We ran rev-vdW-DF2 on an adlayer of ScCp on Sc/Si-terminated ScSi(010) (axes c < a < b) (1.6 nm² of surface per periodic cell) and found that its mean Bader charge per adsorbate at 4.4 per nm² is 0.09 e. We ran rev-vdW-DF2 on a layer of adsorbed CO on aluminum-terminated Al$_{3}$Ta (110) (1.4 nm² of surface per periodic cell) and found that its mean Bader charge per adsorbate at 12.9 per nm² is -0.60 e.